Calculations on a neutral native In interstitial (In_i) in InHf4Te8 [R-3m] (26-atom cell) with optB86b-vdW yield a mean density of states in a window of roughly ±0.4 eV centred on E_F of 0.421 states/eV per atom.
Calculations on W2VNb [F-43m] with SCAN+rVV10 yield a mean density of states in a window of roughly ±0.4 eV centred on E_F of 0.806 states/eV per atom.
With PBEsol, we obtain for SnCu2Te3 [Cm] a mean density of states in a window of roughly ±0.4 eV centred on E_F of 0.238 states/eV per atom.
With LDA, we obtain for a neutral vacant Sn site (VSn) (site 4 of 4) in Sn4GeSi9 [Cm] (42-atom cell) (remark: doubtful: a label or description may not fit the structure that was computed) a mean density of states in a window of roughly ±0.4 eV centred on E_F of 0.193 states/eV per atom.
Calculations on Pd replacing Si (PdSi) (9-fold site) in Ta5Si3 [Fmmm] (1 in 12) with r2SCAN yield a mean density of states in a window of roughly ±0.4 eV centred on E_F of 0.300 states/eV per atom.
Calculations on neutral Cr on the P site (CrP) (9-fold site) in Cr6UP4 [P-6m2] (33-atom cell) with r2SCAN+rVV10 yield a mean density of states in a window of roughly ±0.4 eV centred on E_F of 1.042 states/eV per atom.
Calculations on Au replacing Ru (Au_Ru) (next to 6 Ru and 8 V) in ZnRu3V2 [P4/mmm] (1 in 12) with HSE06 yield a mean density of states in a window of roughly ±0.4 eV centred on E_F of 0.282 states/eV per atom.
With MS0, we obtain for a neutral vacant S site (VS) (site 2 of 4) in MoTaS4 [R3m] (24-atom cell) a mean density of states in a window of roughly ±0.4 eV centred on E_F of 0.195 states/eV per atom.